When Mn2STe (space group P21/m) (-2.4% uniaxial strain along [001], other dimensions held) is calculated with DFT-PBE, the magnetic moment is 0.00 μB per atom.